Calculated properties

LAK + Landauer transport predicts that the Σ31 (51-60) twin boundary in WC-type TaN (remark: the same calculation in r2SCAN missed its lab check on pure metals' clean boundaries; a lower structure may exist; sensitive to the cell, as the crystal has few channels) has a resistance-area product of 335 fΩ m², a mean probability of electron backscattering at the interface of 90.6 % and a Landauer conductance per unit area of 0.002706 ×10¹⁵ S/m².